Calculated properties

r2SCAN predicts that Ni at the coincidence interface of Ru(0001) with N-terminated WC-type TaN(0001) (most stable site, one solute atom per 1.01 nm², matched at 16:13 surface cells, rotated by 13.9°, TaN strained by 2.2% and 2.2%) (remark: an idealized interface, with no sites tried inside the TaN) has a solute-to-nearest-N distance for the Ni solute of 2.04 Å, a solute-to-nearest-Ru distance for the Ni solute of 2.57 Å, a Bader charge of the Ni solute of 0.27 e, a local magnetic moment of the Ni solute from Hirshfeld analysis of 0.00 Bohr magnetons and a nickel solute atomic volume from Voronoi analysis of 12.7 Å^3.